crystal, space group, system, method, density of states within about 0.2 eV of the Fermi energy [states/eV per atom]
CoNiSi, Pnma, "(001) surface, 10.5 Å film", r2SCAN, 0.890